Computed values

| compound | system | method | remark | core-level Al 2p3/2 binding energy (from the Fermi level, calibrated to one measured line) [eV] | core-level Al 2p3/2 binding-energy shift (relative to the substrate's own line) [eV] |
|---|---|---|---|---|---|
| bare Al(111) | surface Al atom (bonded to 9 Al, and to B of the adsorbate; level with the adsorbate-free surface's top heavy atom; one of 2 alike) beside the adsorbed product of the step BH3 → BH2* + H*, coverage 0.91 per nm² | RPBE ΔSCF on r²SCAN+rVV10 geometries | its lab check passed, but had no case like this; the product may have lower forms | 72.87 | 0.23 |